{"compound": "gaseous In(CH2SiMe3)Cl2", "system": "name: dichloro(trimethylsilylmethyl)indium", "method": "binary-encounter-Bethe (BEB) theory on Hartree-Fock orbitals with an ωB97M-V threshold", "remark": "this method missed its lab check", "peak total electron-impact ionization cross section [Å²]": 23.5}
{"compound": "gaseous LaCl2(OiPr)", "system": "name: dichloro(isopropoxo)lanthanum", "method": "binary-encounter-Bethe (BEB) theory on G0W0 levels//ωB97X-D3(BJ)", "remark": "not checked against measurements", "peak total electron-impact ionization cross section [Å²]": 23.2, "electron energy at the peak of the ionization cross section [eV]": 71}
{"compound": "gaseous As2", "system": "name: diarsenic", "method": "binary-encounter-Bethe (BEB) theory on Hartree-Fock orbitals with an ωB97M-V threshold", "remark": "this method missed its lab check", "peak total electron-impact ionization cross section [Å²]": 8.66}
{"compound": "gaseous PCl2(hmds)", "system": "name: (bis(trimethylsilyl)amino)dichlorophosphine", "method": "binary-encounter-Bethe (BEB) theory on G0W0 levels//ωB97X-D3(BJ)", "remark": "this method missed its lab check", "peak total electron-impact ionization cross section [Å²]": 38.4}